1. Sb2WZr6 in #189: optB86b-vdW N(E) within ~0.2 eV of EF 0.786 states/eV per atom
2. H6NiRb3 in #225: r²SCAN N(E) within ~0.2 eV of EF 0.345 states/eV per atom, GH 10.28 GPa, Hill-averaged Young's modulus 26.61 GPa, elastic stiffness coefficient c11 33.51 GPa, elastic stiffness coefficient c12 15.48 GPa, elastic stiffness coefficient c44 11.23 GPa